First-principles data

When rammelsbergite (NiAs2) (Pnnm, no. 58) ((001) in-plane biaxial strain of +0.75%) is calculated with r2SCAN, the electronic density of states near the Fermi level (within about 0.2 eV) is 0.381 states/eV per atom, the strain energy per atom is 1.017 meV per atom and the direction-averaged in-plane stress σ_ip (positive for tension) is 1.400 GPa.
We ran r2SCAN on orthorhombic In2Au4BiSb (Amm2, no. 38) (uniaxial strain ∥ [010]: +0.8%) and found that its cell length a is 16.69 Å, its unit-cell edge length b is 3.997 Å, its lattice constant c is 10.77 Å, its ρ is 12.46 g cm⁻³, its avg. NN distance r_NN is 2.832 Å and its shortest bond length from In to its first coordination sphere is 2.842 Å.
When tetragonal CoPt4 (I4/mmm, no. 139) ((001) in-plane biaxial strain of +1.6%) is calculated with r²SCAN-L (remark: doubtful), the strain energy per atom is 6.523 meV per atom.
When GeClBr (C2/m) is calculated with r²SCAN+rVV10, the theoretical minimum direct band gap is 2.799 eV.